cubic AlSc (Pm-3m, cubic), Na diffusion via vacancies, Sc-site substitutional–vacancy pair, vacancy also on the Sc site
functional: RPBE on r2SCAN geometries
remark: the same calculation in r2SCAN missed its lab check; the whole cell distorts, so it may depend on the cell's size; an upper bound
diffusion activation energy at constant vacancy concentration: 1.47 eV

cubic AlOs (Pm-3m, cubic), Zn diffusion via vacancies, Al-site substitutional–vacancy pair, vacancy also on the Al site
functional: PBEsol on r2SCAN geometries
remark: the same calculation in r2SCAN missed its lab check; an upper bound
diffusion activation energy at constant vacancy concentration: 3.65 eV

cubic columbium carbide (NbC) (Fm-3m, cubic), K diffusion via vacancies, Nb-site substitutional–vacancy pair, vacancy also on the Nb site
functional: DFT (r2SCAN)
remark: this method missed its lab check; may not be converged with the cell's size; an upper bound
diffusion activation energy at constant vacancy concentration: 3.91 eV

ZrB2 (P6/mmm), Ta migration by the vacancy mechanism, on Zr's site, paired with a vacancy of Zr
functional: PBEsol on r2SCAN geometries
remark: the same calculation in r2SCAN missed its lab check; may not be converged with the cell's size
diffusion activation energy at constant vacancy concentration: 6.75 eV

trigonal Al3Ni2 (P-3m1, trigonal), Ta diffusion via vacancies, Ni-site substitutional–vacancy pair, vacancy also on the Ni site
functional: optB86b-vdW on r2SCAN geometries
remark: the same calculation in r2SCAN missed its lab check; may not be converged with the cell's size; an upper bound
diffusion activation energy at constant vacancy concentration: 0.87 eV